DFT results

Calculations on the reaction O-H* + Ti(NEt2)4 → O-Ti(NEt2)3* + HNEt2 (first ligand exchange) on hydroxylated anatase TiO2(001), with 4.7 terminal OH per nm² (1.28 nm² cell) with r2SCAN+rVV10 yield a d_Ti-O (new bond, final state) of 1.96 Å.
Calculations on the reaction TiCl4 → TiCl3* + Cl* (dissociative adsorption) on bare Cu2O(111) (periodic cell with a 1.24 nm² cross section) with r2SCAN+rVV10 (remark: other bonds change too) yield a d_Ti–O (newly formed bond, final state) of 1.76 Å and a d_Cl–Cu (newly formed bond, final state) of 2.08 Å.
Calculations on the reaction Zr-O-H* + TiCl4 → Zr-O-TiCl3* + HCl (next cycle's ligand exchange; following O-H* + ZrCl4 → O-ZrCl3* + HCl and then O-ZrCl3* + H2O → O-ZrCl2(OH)* + HCl and then O-ZrCl2(OH)* + H2O → O-ZrCl(OH)2* + HCl and then O-ZrCl(OH)2* + H2O → O-Zr(OH)3* + HCl; the grafted Zr is bonded to one O and one OH of the surface) on α-cristobalite SiO2(101) with a single-silanol density of 4.9 nm⁻² (periodic cell with a 1.63 nm² cross section) with r2SCAN+rVV10 (remark: other bonds change too) yield a d_Ti–O (newly formed bond, final state) of 1.74 Å.